{"formula": "LuOs2As2", "sg": "I4/mmm", "case": "(0 0 1)-oriented surface", "xc": "r²SCAN+rVV10", "specific surface energy [J/m^2]": 0.96}
{"formula": "Fe5S12", "sg": "C2/m", "case": "(1 0 0)-oriented surface, spin-paired calculation", "xc": "r²SCAN+rVV10", "specific surface energy [J/m^2]": 0.65}
{"formula": "Lu", "sg": "P6_3/mmc", "case": "(0001)-oriented surface", "xc": "PBE", "specific surface energy [J/m^2]": 1.16}
{"formula": "BaSm2PtO5", "sg": "P4/mbm", "case": "(1 0 1)-oriented surface", "xc": "r²SCAN", "specific surface energy [J/m^2]": 1.34}
{"formula": "Li2MgPt", "sg": "Fm-3m", "case": "(1 1 1)-oriented surface", "xc": "PBE", "specific surface energy [J/m^2]": 0.70}
{"formula": "PdTl2", "sg": "I4/mcm", "case": "(1 0 1)-oriented surface", "xc": "r²SCAN+rVV10", "specific surface energy [J/m^2]": 0.76}
{"formula": "gamma-Ga", "sg": "Cmcm", "case": "(001) surface, another cut", "xc": "r²SCAN", "specific surface energy [J/m^2]": 0.53, "observed": "Ga (Cmce): mean surface energy = 0.77 J/m² (293 K)"}
{"formula": "RaRh2", "sg": "P4332", "case": "(110) surface, another cut", "xc": "r²SCAN", "specific surface energy [J/m^2]": 1.00}
{"formula": "CaZrO3", "sg": "R-3", "case": "(01-12) surface", "xc": "r²SCAN+rVV10", "specific surface energy [J/m^2]": 1.35}
{"formula": "Zn4P6N12S", "sg": "I-43m", "case": "(310) surface", "xc": "r²SCAN", "remark": "may be polar", "specific surface energy [J/m^2]": 2.27}
{"formula": "Li2WS4", "sg": "I-42m", "case": "(0 0 1)-oriented surface", "xc": "r²SCAN+rVV10", "specific surface energy [J/m^2]": 0.11}
{"formula": "C14 CeOs2", "case": "(10-12)-oriented surface", "xc": "PBE", "specific surface energy [J/m^2]": 1.81}